Task: estimate the DFT-PBEsol result for an Ag substitutional on Cu in delafossite YCuO2 (R-3m, rhombohedral) (1 in 7).
Answer: substitution energy 0.48 eV

Q: What does TM give for a (100)-oriented RuRh2Pt surface (I-4m2, tetragonal) (3.8 Å film)?
A: The work function is 5.32 eV.

Q: What does MACE-MPA-0 (machine-learned potential) give for a Sb substitutional on As (next to 1 As) in ordered In0.5Al0.5As (Amm2, orthorhombic) (1 in 18)?
A: The substitution energy is -0.24 eV.

Q: What does BEEF-vdW give for a Te substitutional on S (site 1 of 6) in BiAs3S6 (P21/m, monoclinic) (1 in 24) (remark: doubtful: it includes the strain energy of another functional's geometry)?
A: The substitution energy is 0.11 eV.